First-principles data

With harmonic transition-state theory on rev-vdW-DF2, we obtain for the surface reaction HI_ad → H_ad + I_ad on Ir(111) in the presence of 7.8 preadsorbed Cl per nm² (periodic surface cell of 1.03 square nanometres) (remark: this method missed its lab check on clean surfaces' barriers; the layer rearranges into a higher form than its reference, and a lower one may exist; the search may have missed a lower arrangement of the layer) a log10 of the forward rate constant in s⁻¹ (200 °C) of 10.9, a log10 of the forward rate constant in s⁻¹ (300 °C) of 11.3, a log10 of the forward rate constant in s⁻¹ (400 °C) of 11.5 and a log10 of the backward rate constant in s⁻¹ (300 °C, per site at unit coverages) of 4.9.

Calculations on CH3CH2I* dissociation to CH2CH2I* + H* on Cl/Rh(111) with 6.0 Cl atoms/nm² (periodic surface cell of 1.01 square nanometres) with harmonic transition-state theory on RPBE//rev-vdW-DF2 yield a log10 of the forward rate constant in s⁻¹ (200 °C) of -4.5, a log10 of the forward rate constant in s⁻¹ (300 °C) of -1.7, a log10 of the forward rate constant in s⁻¹ (400 °C) of 0.3 and a log10 of the backward rate constant in s⁻¹ (300 °C, per site at unit coverages) of 9.1.

Calculations on CH4* → CH3* + H* over Mo(321) with a CH3 precoverage of 7.2 per nm² (periodic surface cell of 1.11 square nanometres) with harmonic transition-state theory on rev-vdW-DF2 (remark: this method missed its lab check on clean surfaces' barriers; the search may have missed a lower arrangement of the layer) yield a log10 of the forward rate constant in s⁻¹ (200 °C) of 1.0, a log10 of the forward rate constant in s⁻¹ (300 °C) of 2.6, a log10 of the forward rate constant in s⁻¹ (400 °C) of 3.7, a log10 of the backward rate constant in s⁻¹ (300 °C, per site at unit coverages) of 0.9 and a log10 of the reaction probability per collision from the gas (300 °C, if the layer doesn't block it) of -8.7.